Calculated properties

Compound	System	Method	Remark	Isotropic 17O hyperfine parameter at the most spin-polarized atom in charge state -1 [MHz]
O interstitial near the interface of noncrystalline SiO2 on noncrystalline InGaZnO4 (model 2)	at a depth of 4.0 Å in amorphous InGaZnO4 from interface 2, first shell of 2 In + 1 Zn for defect charge +2 and 2 In + 1 Zn for -2	HSE06	one site in one model; the defect moves or rebonds away from this site; its depth differs with its charge; this method missed its lab check	-81.1